Computed values

## ZrTiGeSi3 (C2)
PET-MAD-S 1.6 (machine-learned potential) results
remark: without LO-TO splitting
ω_max(Γ): 386 cm-1

## IrWO5 (Amm2, No. 38), neutral iridium-on-tungsten antisite (Ir_W), 28-atom cell, from the pure elements
PET-MAD-S 1.6 (machine-learned potential) results
defect formation enthalpy ΔHf: 5.72 eV